[DFT-r2SCAN] (100) Cs₄STe surface [#123]: γ_surf = 0.2 J m-2
[r2SCAN+rVV10] (011̄2) AgInSe₂ surface [#156]: γ_surf = 0.4 J m-2
[DFT-r2SCAN] L12 Ni3Ge [Pm-3m], (211) surface: γ_surf = 2.1 J m-2
[r2SCAN+rVV10] (211) Hg₂I₂Te surface [#122]: γ_surf = 0.1 J m-2
[DFT-r2SCAN] (031) FeGe₃Ni₂ surface [#62]: γ_surf = 1.4 J m-2
[DFT-r2SCAN] Fe3ReO8 [P1], (11-1) surface (remark: may be polar): γ_surf = 0.4 J m-2
[DFT-r2SCAN] (110) BaCr₂S₅ surface [#227]: γ_surf = 0.3 J m-2
[DFT-r2SCAN] (110) LuN₄O₁₂Rb surface [#114]: γ_surf = 0.1 J m-2
[DFT-r2SCAN] orthorhombic SiS2 [Ibam], (110) surface: γ_surf = 0.0 J m-2
[DFT-r2SCAN] (100) B₆Mn₂₃ surface [#225]: γ_surf = 2.4 J m-2
[DFT-r2SCAN] (111) Cr₂Ir₃Mn₂Pt surface [#115]: γ_surf = 2.4 J m-2
[DFT-r2SCAN] (112̄) AlFe₇ surface [#12]: γ_surf = 2.5 J m-2